[DFT (PBEsol)] ordered In₀.₅Al₀.₅Se [R3m, rhombohedral]: bulk modulus = 51 GPa
[DFT (PBEsol)] Pb₂S₃Sn(0 1 0) [Pmmn, orthorhombic], 6.2 Å film: electron affinity = 3.66 eV
[HSE06 hybrid DFT] Pd5AgSn3 [P63/mcm], neutral Pd vacancy (11-fold site), 36-atom cell: density of states within about 0.4 eV of the Fermi level = 0.278 states/eV per atom
[TPSS] cubic CaSiO3 perovskite [Pm-3m], Fe substituting for Ca, 1 in 8 (remark: doubtful: the cell's symmetry or starting geometry may have kept it from a lower structure): theoretical widest gap near the Fermi level = 1.498 eV, theoretical gap between filled and empty levels = 0.000 eV
[r2SCAN meta-GGA] beta-Ge₃N₄, Ni_Ge defect, 4.17% Ni: net spin moment of the cell = 4 μB, largest spin moment on one atom = 1.850 μB
[r2SCAN meta-GGA] Mg₅Y(1 0 1) [P4/mmm, tetragonal], 10.0 Å film: density of states within about 0.2 eV of the Fermi level = 0.736 states/eV per atom
[HSE06 hybrid DFT] Ca2N [R-3m], O substituting for N, 1 in 16: density of states within about 0.4 eV of the Fermi level = 0.231 states/eV per atom
[PET-MAD-S 1.6 (machine-learned potential)] A15 GeMo₃ [Pm-3n, cubic], W_Mo defect, 1 in 24: substitution energy = 0.44 eV
[HISS+SOC] orthorhombic-II HfO₂(0 1 0), 6.6 Å film: ionization energy = 9.70 eV
[r2SCAN meta-GGA] AlInN₆Sc₄ [P3m1, trigonal], Sn_In defect, 1 in 4: lattice constant a = 3.156 Å, lattice constant c = 15.36 Å, mean distance from the doped site to its 6 nearest neighbours = 2.219 Å, change in volume per atom = -0.279 %
[HSE06 hybrid DFT] Al₄Ni₃Rh [P4/mmm, tetragonal], Mn_Ni defect (site 1 of 2), 1 in 12: density of states within about 0.4 eV of the Fermi level = 0.337 states/eV per atom
[r²SCAN+SOC] WC-type NW, Ag_W defect, 1 in 18: substitution energy = 0.34 eV